Crystal  System  Theory  net spin moment inside the atomic spheres of the SiCl at 39.09 fs [μB]  net spin moment inside the atomic spheres of the SiCl at 45.03 fs [μB]  net spin moment inside the atomic spheres of the SiCl at 52.24 fs [μB]  net spin moment inside the atomic spheres of the SiCl at 58.61 fs [μB]  net spin moment inside the atomic spheres of the SiCl at 66.24 fs [μB]  net spin moment inside the atomic spheres of the SiCl at 72.92 fs [μB]
4.9 nm⁻² single-silanol α-cristobalite SiO2(101) modified by 0.6 nm⁻² HCl  recoil ejection of SiCl from the surface, 41.5 eV center-of-mass recoil of SiCl along the outward normal, with its Si atom 3.51 Å below the highest atom and 3 Si-O bonds to the substrate, cell area 1.63 nm², T = 0 K, one trajectory  r2SCAN molecular dynamics  0.00  0.05  0.03  0.02  0.03  0.02